Calculated properties

Compound & Space group & Case & Functional & Mean atomic volume [Å3/atom] \\
\hline
CdHgZn2Se4 & P3m1 & at 6 GPa & PBEsol & 23.2 \\
InAl2P3 & No. 119 & external pressure of 8 GPa & PBEsol & 20.2 \\